DFT results

CH$_{3}$CH$_{2}$I adsorbed on F-precovered Ru(0001) with 11.8 F atoms per nm², cell cross-section 1.02 nm^2 by rev-vdW-DF2 -> shortest adsorbate-to-substrate I–Ru bond distance 2.69 Å, length of the longest C-H bond within the adsorbed species 1.10 Å, d(C–C) in the adsorbate 1.51 Å, d(C–I) in the adsorbate 2.21 Å